near-interface oxygen vacancy in a-ZrO$_{2}$/a-Al$_{2}$O$_{3}$ (2.0 Å from interface 2 in a-Al$_{2}$O$_{3}$, coordinated by 3 Al and 1 Zr) was studied in HISS (remark: one site in one model; a metastable level in HSE06; includes a wider rearrangement of the stack; not converged with the cell's size; the same calculation in HSE06 missed its lab check), where its (+1/0) charge transition level above the VBM of amorphous ZrO$_{2}$ equals 3.91 eV. H_i near the a-ZrO$_{2}$/a-SiO$_{2}$ interface (distance to interface 1 = 1.3 Å, in a-SiO$_{2}$, CN(O) = 1 at q = +1, CN(Si) = 1 at q = -1) was studied in HSE06 (remark: one site in one model; one charge is only metastable; the H stays a proton, with its electrons on the stack's own atoms; this method missed its lab check), where its (+1/0) charge transition level above the VBM of amorphous ZrO$_{2}$ equals 5.23 eV, its (+1/0) charge transition level below the CBM of amorphous ZrO$_{2}$ equals -0.16 eV, its (+1/0) charge transition level above the VBM of amorphous SiO$_{2}$ equals 6.00 eV and its (+1/0) charge transition level below the CBM of amorphous SiO$_{2}$ equals 1.48 eV.